Simulation summary

HLE17 run on Ga₂Ag₃Sc₂ [Cmmm, no. 65] finished: density of states within about 0.2 eV of the Fermi level = 0.615 states/eV per atom
DFT (PBEsol) run on GaB3N3P [P3m1] finished: lowest optical phonon at the zone centre (negative if imaginary) = 146.1 cm⁻¹